DFT results

Mg3HfZr12 (P4/mmm), neutral Zr vacancy (site 4 of 5), 32-atom cell, from the pure elements by DFT-PBEsol -> ΔEf 2.5 eV
Fe1 Mn7 (Fm-3m), neutral missing iron atom, supercell of 32 atoms, under manganese-rich conditions by DFT (r2SCAN) (remark: doubtful) -> ΔEf 2.8 eV
Al5 In1 N4 P2 (Cm), neutral missing aluminum atom (site 1 of 5), 36-atom host supercell, chemical potentials taken from the elemental phases by DFT-PBEsol -> ΔEf 0.8 eV
Ge1 I6 Mn2 (P-31m), neutral manganese-on-iodine antisite, 27-atom host supercell, chemical potentials taken from the elemental phases by DFT (r2SCAN) (remark: not the ground state; doubtful: it includes the strain energy of another functional's geometry) -> ΔEf 2.8 eV
N1 Nb1 (P-62m), neutral missing nitrogen atom, supercell of 36 atoms, under nitrogen-rich conditions by DFT-PBEsol -> ΔEf 3.4 eV
Ca1 Nb1 Pd6 (P4/mmm), neutral missing palladium atom (next to 2 Ca, 2 Nb and 8 Pd), 32-atom host supercell, chemical potentials taken from the elemental phases by DFT (r2SCAN) -> ΔEf 1.9 eV
Ir1 Nb4 Ru5 (P-1), neutral iridium-on-niobium antisite (12-fold site), 30-atom host supercell, chemical potentials taken from the elemental phases by r2SCAN+rVV10 (remark: doubtful: it includes the strain energy of another functional's geometry) -> ΔEf 0.9 eV
As2 Bi1 La4 Sb1 (P2/m), neutral interstitial hydrogen atom, 32-atom host supercell, chemical potentials taken from the elemental phases by DFT-PBEsol -> ΔEf 0.3 eV
Cu4 Hf1 Ir1 (F-43m), neutral copper-on-iridium antisite, 24-atom host supercell, chemical potentials taken from the elemental phases by hybrid DFT (HSE06) (remark: doubtful: it includes the strain energy of another functional's geometry) -> ΔEf 0.7 eV
Co1 Rh1 Ru1 (I4mm), neutral cobalt-on-rhodium antisite, 27-atom host supercell, chemical potentials taken from the elemental phases by DFT-PBEsol -> ΔEf 0.3 eV
Ag2 Sr1 Zn1 (R3m), neutral interstitial hydrogen atom, 32-atom host supercell, chemical potentials taken from the elemental phases by r2SCAN+D3(BJ) -> ΔEf -0.3 eV
La1 Sc2 Zn1 (P4/mmm), neutral missing lanthanum atom, 32-atom host supercell, chemical potentials taken from the elemental phases by MACE-MPA-0 (machine-learned potential) -> ΔEf 1.7 eV
Ge1 Ru6 Si5 (Pmmm), neutral missing ruthenium atom (14-fold site), 24-atom host supercell, chemical potentials taken from the elemental phases by hybrid DFT (HSE06) (remark: doubtful: it includes the strain energy of another functional's geometry) -> ΔEf 2.8 eV
O6 Pt1 Ra2 Sc1 (Fm-3m), neutral missing platinum atom, 40-atom host supercell, chemical potentials taken from the elemental phases by hybrid DFT (HSE06) (remark: doubtful: it includes the strain energy of another functional's geometry) -> ΔEf 10.7 eV
C4 Ge5 Si7 (P1), neutral missing silicon atom (site 1 of 7), 32-atom host supercell, chemical potentials taken from the elemental phases by DFT-PBEsol (remark: doubtful: a label or description may not fit the structure that was computed) -> ΔEf -0.1 eV
Ta2Nb2MoSe10 (R3m), neutral Ta vacancy (site 2 of 2), 45-atom cell, from the pure elements by r2SCAN+D3(BJ) -> ΔEf 4.6 eV